First-principles data

low quartz (silicon(IV) oxide), Mg_Si-P_Si, net charge -1 e | r2SCAN meta-GGA (remark: such values missed their lab check) | O 1s binding energy shift relative to defect-free bulk in the initial-state approximation (single atom 3.0 Å from the defect centre) -3.23 eV | O 1s binding energy shift relative to defect-free bulk in the initial-state approximation (single atom 3.1 Å from the defect centre) -0.48 eV | Si 2p binding energy shift relative to defect-free bulk in the initial-state approximation (single atom 3.4 Å from the defect centre) -0.11 eV | Si 2p binding energy shift relative to defect-free bulk in the initial-state approximation (single atom 3.5 Å from the defect centre) -1.87 eV | Si 2p binding energy shift relative to defect-free bulk in the initial-state approximation (single atom 3.8 Å from the defect centre) -0.02 eV | Si 2p binding energy shift relative to defect-free bulk in the initial-state approximation (single atom 3.9 Å from the defect centre) -1.89 eV